Computed values

## Al3O3N glass, one Kr atom, deepest energy well in a single cell, centered 2.1 Å from the closest atom of the undisturbed matrix, with a closest contact of 2.51 Å between Kr and Al
rev-vdW-DF2 on r2SCAN+rVV10 geometries results
remark: not checked against measurements; a learned potential made the glass; bonds of the glass change
E_sol (vs. free gas, < 0 if bound): 3.23 eV

## Ag interstitial in a-In2O3, defect charge +2, EF at mid-gap, mean over cells (lowest-energy site in each)
PBEsol on r2SCAN geometries results
remark: not checked against measurements; a learned potential made the glass
solution energy referenced to bulk Ag: 0.18 eV
incorporation energy relative to an isolated Ag atom: -2.91 eV

## an extra Sn atom in amorphous ZrO2, charge +3, Fermi level at mid-gap, mean over cells' lowest sites
HSE06 on r2SCAN geometries results
remark: not checked against measurements; a learned potential made the glass
incorporation energy relative to an isolated Sn atom: -3.02 eV

## intermetallic NiAl in Pm-3m, cubic, Cr substitutional on Al, element-rich limits at μi = μi(pure element) or where a vacancy formation energy reaches zero, other compounds neglected
DFT-r2SCAN results
remark: not checked against measurements
Cr impurity formation energy in the Ni-rich limit, referenced to bulk Cr: 0.26 eV
Cr impurity formation energy in the Al-rich limit, referenced to bulk Cr: 1.32 eV

## Ta2N in P-31m, Os on Ta's site
RPBE on r2SCAN geometries results
remark: not checked against measurements
dissolution energy of Os with elemental bulk Os and Ta as reference states: 2.75 eV

## Ti3SiC2 in P63/mmc, Os on Si's site
PBEsol on r2SCAN geometries results
remark: not checked against measurements
dissolution energy of Os with elemental bulk Os and Si as reference states: 1.77 eV

## Y2Si2O7 glass, one H2O molecule, deepest energy well in a single cell, centered 2.35 Å from the closest atom of the undisturbed matrix, with a closest contact of 1.63 Å between H and O
r2SCAN on r2SCAN+rVV10 geometries results
remark: not checked against measurements; a learned potential made the glass; for the intact gas, which may also react with the glass
E_sol (vs. free gas, < 0 if bound): -0.69 eV

## Mo2C (molybdenum carbide) in Pbcn, orthorhombic, Mn substitutional on Mo, element-rich limits at μi = μi(pure element) or where a vacancy formation energy reaches zero, other compounds neglected
PBEsol on r2SCAN geometries results
remark: not checked against measurements
Mn impurity formation energy in the Mo-rich limit, referenced to bulk Mn: 0.60 eV
Mn impurity formation energy in the C-rich limit, referenced to bulk Mn: 0.29 eV

## NbSi2 (niobium silicide) in P6_222, hexagonal, Fe substitutional on Si, element-rich limits at μi = μi(pure element) or where a vacancy formation energy reaches zero, other compounds neglected
optB86b-vdW on r2SCAN geometries results
remark: not checked against measurements
Fe impurity formation energy in the Nb-rich limit, referenced to bulk Fe: 0.73 eV
Fe impurity formation energy in the Si-rich limit, referenced to bulk Fe: 1.53 eV

## Ag in Fm-3m, cubic, substitutional Al dopant
PBEsol on r2SCAN geometries results
remark: not checked against measurements
solution energy of Al relative to bulk Al: -0.64 eV

## Ti in P6_3/mmc, hexagonal, substitutional Sb dopant
PBEsol on r2SCAN geometries results
remark: not checked against measurements
solution energy of Sb relative to bulk Sb: -1.34 eV

## Zn interstitial in a-La2O3, defect charge +2, EF at mid-gap, mean over cells (lowest-energy site in each)
HSE06 on r2SCAN geometries results
remark: not checked against measurements; a learned potential made the glass; the glass settled further in some cells
incorporation energy relative to an isolated Zn atom: -1.95 eV

## Ta5N6 (tantalum nitride) in P6_3/mcm, hexagonal, Ca interstitial
RPBE on r2SCAN geometries results
remark: not checked against measurements
solution energy of Ca relative to bulk Ca: 0.55 eV

## Ni2Si (nickel silicide) in Pnma, orthorhombic, Ga interstitial
PBEsol on r2SCAN geometries results
remark: not checked against measurements; it pushes an atom of Si off its site
solution energy of Ga relative to bulk Ga: 3.61 eV

## an extra Co atom in amorphous Y2Si2O7, charge -1, Fermi level at mid-gap, mean over cells' lowest sites
PBEsol on r2SCAN geometries results
remark: not checked against measurements; a learned potential made the glass; the glass settled further in some cells
solution energy referenced to bulk Co: 4.13 eV
incorporation energy relative to an isolated Co atom: -1.69 eV

## Nb4N3 (niobium nitride) in I4/mmm, tetragonal, Sc substitutional on Nb, most stable of the symmetry-inequivalent sites, chemical-potential limits from the pure elements or the onset of spontaneous vacancies, other compounds neglected
RPBE on r2SCAN geometries results
remark: not checked against measurements
Sc impurity formation energy in the Nb-rich limit, referenced to bulk Sc: -1.59 eV
Sc impurity formation energy in the N-rich limit, referenced to bulk Sc: -2.96 eV

## interstitial La atom in amorphous hydrogenated silicon carbonitride, a-SiCN:H, containing 21 at.% H, defect charge +2, EF at mid-gap, mean over cells (lowest-energy site in each)
DD-PBE0 on r2SCAN geometries results
remark: not checked against measurements; the glass is a bond-switching model; the guest binds to a flaw of the glass in some cells; the glass settled further in some cells; charge or spin leaves the guest in some cells
incorporation energy relative to an isolated La atom: -5.77 eV

## intermetallic ScAl in Pm-3m, cubic, Ag substitutional on Sc, element-rich limits at μi = μi(pure element) or where a vacancy formation energy reaches zero, other compounds neglected
DFT-r2SCAN results
remark: not checked against measurements
Ag impurity formation energy in the Sc-rich limit, referenced to bulk Ag: 0.99 eV
Ag impurity formation energy in the Al-rich limit, referenced to bulk Ag: 0.01 eV

## TiC (titanium carbide) in Fm-3m, cubic, He interstitial, lowest-energy site, relative to He gas
RPBE on rescaled r2SCAN geometries results
remark: not checked against measurements
solution energy E_sol excluding zero-point energy: 4.57 eV
ZPE-corrected solution energy (ZPE from r2SCAN): 4.65 eV

## extra gallium atom in amorphous SiOₓ where x = 1.75, defect charge +3, EF at mid-gap, mean over cells (lowest-energy site in each)
DD-PBE0 on r2SCAN geometries results
remark: not checked against measurements; the glass is a bond-switching model
incorporation energy relative to an isolated Ga atom: 3.58 eV

## TiSi2 (titanium silicide) in Cmcm, orthorhombic, Rh substitutional on Si, most stable of the symmetry-inequivalent sites, chemical-potential limits from the pure elements or the onset of spontaneous vacancies, other compounds neglected
PBEsol on r2SCAN geometries results
remark: not checked against measurements
Rh impurity formation energy in the Ti-rich limit, referenced to bulk Rh: -1.62 eV
Rh impurity formation energy in the Si-rich limit, referenced to bulk Rh: -0.61 eV

## TaC (tantalum carbide) in Fm-3m, cubic, Sn interstitial
DFT-r2SCAN results
remark: not checked against measurements; it pushes an atom of C off its site
solution energy of Sn relative to bulk Sn: 13.19 eV

## WC (tungsten carbide) in P-6m2, hexagonal, Sn substitutional on C, element-rich limits at μi = μi(pure element) or where a vacancy formation energy reaches zero, other compounds neglected
PBEsol on r2SCAN geometries results
remark: not checked against measurements
Sn impurity formation energy in the W-rich limit, referenced to bulk Sn: 9.18 eV
Sn impurity formation energy in the C-rich limit, referenced to bulk Sn: 9.67 eV

## Mo interstitial in a-Zr2Al2O7, defect charge +5, EF at mid-gap, mean over cells (lowest-energy site in each)
r2SCAN+rVV10 on r2SCAN geometries results
remark: not checked against measurements; a learned potential made the glass
solution energy referenced to bulk Mo: 1.57 eV
incorporation energy relative to an isolated Mo atom: -4.41 eV

## Fe in Im-3m, cubic, Cl interstitial, ferromagnetic, preferred site, Cl source HCl, by-product H2
PBEsol on rescaled RPBE geometries results
remark: not checked against measurements; the small cell strains the interstitial, raising its energy
solution energy E_sol excluding zero-point energy: 5.58 eV
solution energy including RPBE zero-point energy: 5.60 eV

## an extra Ag atom in amorphous HfSiO4, charge -1, Fermi level at mid-gap, mean over cells' lowest sites
DFT-r2SCAN results
remark: not checked against measurements; a learned potential made the glass
solution energy referenced to bulk Ag: 2.88 eV
incorporation energy relative to an isolated Ag atom: 0.01 eV

## Sn interstitial in a-TiO2, defect charge +2, EF at mid-gap, mean over cells (lowest-energy site in each)
DD-PBE0 on r2SCAN geometries results
remark: not checked against measurements; a learned potential made the glass
incorporation energy relative to an isolated Sn atom: -4.67 eV

## Ir interstitial in a-Hf2Si2O5N2, defect charge +3, EF at mid-gap, mean over cells (lowest-energy site in each)
PBEsol on r2SCAN geometries results
remark: not checked against measurements; a learned potential made the glass
solution energy referenced to bulk Ir: 4.69 eV
incorporation energy relative to an isolated Ir atom: -3.69 eV

## ZrSi2 (zirconium silicide) in Cmcm, orthorhombic, Be substitutional on Si, most stable of the symmetry-inequivalent sites, chemical-potential limits from the pure elements or the onset of spontaneous vacancies, other compounds neglected
optB86b-vdW on r2SCAN geometries results
remark: not checked against measurements
Be impurity formation energy in the Zr-rich limit, referenced to bulk Be: -0.93 eV
Be impurity formation energy in the Si-rich limit, referenced to bulk Be: 0.08 eV

## W2C (tungsten carbide) in P-31m, trigonal, Ir substitutional on C, most stable of the symmetry-inequivalent sites
PBEsol on r2SCAN geometries results
remark: not checked against measurements
defect formation energy of dissolved Ir, carbon chemical potential from diamond, Ir from its bulk: 4.81 eV

## Pt in Fm-3m, interstitial S, most stable site, S taken from S2 gas
PBEsol on rescaled r2SCAN geometries results
remark: not checked against measurements; run without spin, though r2SCAN would give the crystal moments; the small cell strains the interstitial, raising its energy
solution energy E_sol excluding zero-point energy: 1.93 eV
ZPE-corrected solution energy (ZPE from r2SCAN): 1.99 eV

## added iridium atom in densified amorphous SiO2, defect charge +2, EF at mid-gap, mean over cells (lowest-energy site in each)
PBEsol on r2SCAN geometries results
remark: not checked against measurements; the glass is a bond-switching model
solution energy referenced to bulk Ir: 7.49 eV
incorporation energy relative to an isolated Ir atom: -0.89 eV